DFT results

- BaSrH2Se (space group Cmcm): DFT-r2SCAN number of electrons in occupied 5p states per Ba atom 6.0, centre of gravity of the occupied Ba 5p states with respect to the top of the valence band -12.02 eV, number of electrons in occupied 1s states per H atom 1.6, centre of gravity of the occupied H 1s states with respect to the top of the valence band -1.11 eV, number of electrons in occupied 4p states per Se atom 5.5, centre of gravity of the occupied Se 4p states with respect to the top of the valence band -1.18 eV